Calculated properties

band alignment in G0W0 (on r2SCAN's bands) run on NbO2(NO3) in P-1, no. 2, (010) slab finished: ionization energy (G0W0) = 9.68 eV, one-shot GW electron affinity at the most stable facet = 5.32 eV
band alignment in G0W0 (on r2SCAN's bands) run on GeSi11C12 (11-20) surface in P3m1, no. 156 finished: ionization energy (G0W0) = 7.09 eV, electron affinity from one-shot GW = 4.48 eV, CBM energy above the H⁺/H₂ redox level at pH 7 (G₀W₀) = -0.45 eV, G0W0 driving force for oxygen evolution at pH 7 = 1.83 eV, limiting driving force for water splitting at pH 7 on the most stable surface (G0W0) = -0.45 eV
band alignment in G0W0 (on r2SCAN's bands) run on Pt4Br7F9 (100) surface in Pm, no. 6 (remark: from the mean of two unlike faces) finished: ionization energy (G0W0) = 8.40 eV, one-shot GW electron affinity at the most stable facet = 6.49 eV
band alignment in G0W0 (on r2SCAN's bands) run on β-NaFeO2-type CdGeN2 (100) surface, against: water finished: ionization energy (G0W0) = 6.83 eV, CBM energy above the H⁺/H₂ redox level at pH 7 (G₀W₀) = -0.46 eV, limiting driving force for water splitting at pH 7 on the most stable surface (G0W0) = -0.46 eV